{"compound": "Ca6SnO8", "space_group": "Fm-3m, no. 225", "method": "r2SCAN", "second-order elastic constant C11 [GPa]": 205, "second-order elastic constant C12 [GPa]": 59.9, "second-order elastic constant C44 [GPa]": 69.5}
{"compound": "TlFeCrS3", "space_group": "P21/m", "method": "HSE06", "computed E_g [eV]": 0.21}
{"compound": "Sc5MgCo4", "space_group": "P4/mmm, no. 123", "method": "r2SCAN", "remark": "metallic, and in good metals electrons carry most of the heat", "B/G": 1.49, "longitudinal elastic wave velocity (v_l) [km/s]": 5.67, "shear-wave speed c_s [km/s]": 3.37, "average acoustic velocity [km/s]": 3.74, "Θ_D [K]": 431, "minimal lattice thermal conductivity (k_min) [W/mK]": 1.0}
{"compound": "LaHfSn3", "space_group": "P6_3/mmc, no. 194", "method": "r2SCAN", "abs. cross section per particle volume (small sphere in water, 400–700 nm) [μm²/μm³]": 13, "abs. cross section per particle volume (small sphere in water, 700–1350 nm) [μm²/μm³]": 4.2}
{"compound": "SrCaCuGeSi2", "space_group": "Fmmm, no. 69", "method": "r2SCAN", "partial DOS of Sr 4d states at E_F per eV and Sr atom": 0.21, "partial DOS of Ca 3d states at E_F per eV and Ca atom": 0.12, "partial DOS of Cu 3d states at E_F per eV and Cu atom": 0.031, "partial DOS of Ge 4s states at E_F per eV and Ge atom": 0.002, "partial DOS of Ge 4p states at E_F per eV and Ge atom": 0.096, "partial DOS of Si 3p states at E_F per eV and Si atom": 0.14}
{"compound": "SrSc2In3", "space_group": "P4/mmm", "method": "r2SCAN", "interband contribution to ε_2 at 3 eV": 11, "interband contribution to ε_2 at 5 eV": 7.9}
{"compound": "Ni(O2)F", "space_group": "C2221", "method": "HSE06", "computed E_g [eV]": 0.00}
{"compound": "CsBaMnO4", "space_group": "Pnma, no. 62", "method": "r2SCAN+U", "absolute value of the nuclear quadrupole coupling constant of barium [MHz]": 69.1, "Ba NQR frequency ν_NQR (highest line) [MHz]": 35.1, "zz component of the Mn electric-field-gradient tensor in its principal axis system [×10²¹ V/m²]": 0.60, "(V_xx − V_yy)/V_zz at the Mn site": 0.46, "absolute value of the nuclear quadrupole coupling constant of manganese [MHz]": 4.81, "Mn NQR frequency ν_NQR (highest line) [MHz]": 1.39}
{"compound": "CsAgIn2I8", "space_group": "P-3, no. 147", "method": "r2SCAN+rVV10", "average net Bader charge per Cs atom [e]": 0.86, "average net Bader charge per Ag atom [e]": 0.41, "average net Bader charge per In atom [e]": 1.13, "average net Bader charge per I atom [e]": -0.44}
{"compound": "Ba2PdPtBi4", "space_group": "Amm2, no. 38", "method": "r2SCAN+rVV10", "zz component of the Pd electric-field-gradient tensor in its principal axis system [×10²¹ V/m²]": -1.72, "(V_xx − V_yy)/V_zz at the Pd site": 0.47, "absolute value of the nuclear quadrupole coupling constant of palladium [MHz]": 27.4, "Pd NQR frequency ν_NQR (highest line) [MHz]": 7.90}
{"compound": "Li3Ag(NO3)4", "space_group": "R32, no. 155", "method": "r2SCAN", "VB1–VB2 splitting [eV]": 0.00}
{"compound": "La3Ag3Sb4", "space_group": "I-43d, no. 220", "method": "r2SCAN+rVV10", "VB1–VB2 splitting [eV]": 0.00}
{"compound": "Au6In2Ga", "space_group": "P-3m1, no. 164", "method": "r2SCAN", "interband contribution to ε_2 at 3 eV": 9.7, "interband contribution to ε_2 at 5 eV": 4.9}
{"compound": "NaTlGa2Te4", "space_group": "I422, no. 97", "method": "r2SCAN+SOC", "energy separation of the spin-split valence bands [meV]": 4, "spin splitting Δ_CB [meV]": 82}
{"compound": "Rh5B4", "space_group": "P6_3/mmc, no. 194", "method": "r2SCAN", "interband contribution to ε_2 at 3 eV": 16, "interband contribution to ε_2 at 5 eV": 10}
{"compound": "Ba3Fe2TiO9", "space_group": "P-3m1", "method": "r2SCAN+U", "DOS(E_F) [per eV per atom]": 0.17}